[DD-PBE0] interstitial H in amorphous In-Ga-Sn-O with an In:Ga:Sn atomic ratio of 4:1:1, mean over samples, Fermi level at the conduction band minimum, against ½H2 (remark: a learned potential made the glass; the activation energy is too high, to judge by measurements on In-Ga-Zn oxides): formation energy of the most stable site plus percolation barrier for migration, charge +1 = 0.17 eV
[r²SCAN] In at the Cu(111)/N-terminated wurtzite AlN(000-1) coincidence interface, one impurity atom per 0.72 nm², near-coincidence match of 13:9 surface cells, in-plane rotation 13.9°, misfit accommodated by straining AlN -2.2% and -2.2% (remark: this method missed its lab check; an idealized interface, with no sites tried inside the AlN; the cell's two interfaces act on each other across the thin layer; the fracture surfaces are metastable; the conductor would break within itself first; includes a transfer of charge that parted faces wouldn't have): ΔW_sep per solute atom (Rice-Wang), solute on the AlN fracture surface, negative for embrittlement = -1.82 eV, solute effect on work of separation, ΔW_sep per unit area, solute on the AlN cleavage surface = -0.41 J m-2